Q: What does r2SCAN+rVV10 give for Ir$_{2}$BaF$_{12}$ (space group P$\bar{1}$, #2)?
A: The field gradient Vzz (Ir) is 41.4 ×10²¹ V/m² and the field gradient's asymmetry (Ir) is 0.06.

Q: What does r2SCAN give for InPt$_{2}$Mg$_{3}$ (space group Cmmm, #65)?
A: The field gradient Vzz (Pt) is 7.28 ×10²¹ V/m² and the field gradient's asymmetry (Pt) is 0.66.